DFT results

HSE run on triclinic VAlSi₇O₁₈ [P1] finished: calculated bandgap = 4.8 eV
DD-r2SCANH run on MgSc4Al6O16 [C2] finished: calculated bandgap = 7.0 eV